Calculated properties

Within rev-vdW-DF2, the band of the umbrella of CH3 bonded to Si (2 modes per cell) at the reacting site after the step O-H* + SiMe3(NEt2) → O-SiMe2(NEt2)* + CH4 on α-cristobalite SiO2(101) with 4.9 single silanols per nm² (1.6 nm² cell) (remark: such values missed their lab check in r2SCAN+rVV10; the product may have lower forms) is found to have a mean harmonic wavenumber weighted by IR intensity of 1246 cm^-1. Within r²SCAN+rVV10, the band of the bend of OH bonded to Ga and In (the higher in wavenumber of 2 such; one mode per cell) at the reacting site after the step O-H* + O-Si(SiCl3)Cl2* → (O)2Si(SiCl3)Cl* + HCl (earlier: Si2Cl6 binds at O-H and loses Cl as HCl; SiCl3 = trichlorosilyl) on a-InGaZnO4 surface at a coverage of 6.9 OH/nm² (1.2 nm² cell) (remark: such values missed their lab check in r2SCAN+rVV10; one small patch, and a learned potential made the glass; the product may have lower forms) is found to have a harmonic normal-mode frequency of 974 cm^-1 and an ω_harm (D in place of H) of 731 cm^-1. Within GGA-PBEsol, the band of the rock of CH3 bonded to C (the 3rd highest in wavenumber of 4 such; 2 modes per cell) at the reacting site after the step AlMe2(OiPr) → AlMe(OiPr)* + Me* on pristine Ru(0001) (1.0 nm² cell) (remark: such values missed their lab check in r2SCAN+rVV10; the product may have lower forms) is found to have a mean harmonic wavenumber weighted by IR intensity of 870 cm^-1. The band of the torsion of OH bonded to Hf (mixed with the motion of the slab's own bonds; one mode per cell) at the reacting site before the step O-H* + Si2Cl6 → O-Si(SiCl3)Cl2* + HCl (SiCl3 = trichlorosilyl) on hydroxylated (-111) surface of monoclinic HfO2 with 2.3 terminal OH/nm² and 2.3 bridging OH/nm² (1.3 nm² cell) was studied in rev-vdW-DF2 (remark: such values missed their lab check in r2SCAN+rVV10; less sure, as it couples to atoms that were held), where its harmonic normal-mode frequency equals 544 cm^-1. The band of the rock of CH3 bonded to N (the 2nd highest in wavenumber of 3 such; 3 modes per cell) at the reacting site after the step N-H* + Hf(NMe2)4 → N-Hf(NMe2)3* + HNMe2 on β-Si3N4(10-10) with 4.5 NH2 and 4.5 NH per nm² (1.3 nm² cell) was studied in rev-vdW-DF2 (remark: such values missed their lab check in r2SCAN+rVV10; the product may have lower forms), where its mean harmonic wavenumber weighted by IR intensity equals 1114 cm^-1. The band of the umbrella of SiH3 bonded to C (one mode per cell) at the reacting site after the step Si2H6(g) → SiH3* + SiH3* (at the two atoms of one dimer (bare Si and bare C)) on Si(001)-2×1 with adsorbed H on all spectator sites (2.4 nm² cell) was studied in GGA-PBEsol (remark: the product may have lower forms), where its harmonic normal-mode frequency equals 871 cm^-1. Within r²SCAN, a nearest-neighbor Mg_Si–F_i pair in 4H-SiC (4H polytype, charge 0, Cs symmetry, local vibrational mode: the 5th highest of 6, mostly of atoms other than the defect's F and Mg, in a phonon gap) (remark: its lab check passed, but had no case like this) is found to have a mode frequency (harmonic) of 672 cm^-1 and a harmonic frequency with ¹³C replacing one ¹²C atom 2.29 Å from the defect's Mg of 653 cm^-1. The band of the rock of AsH2 bonded to Si (one mode per cell) at the reacting site after the step AsH3(g) → AsH2* + H* (at the two atoms of one dimer (bare Si and bare Si)) on clean Si0.25Ge0.75(001) (2 × 1) (2.5 nm² cell) was studied in rev-vdW-DF2 (remark: the product may have lower forms), where its harmonic normal-mode frequency equals 604 cm^-1.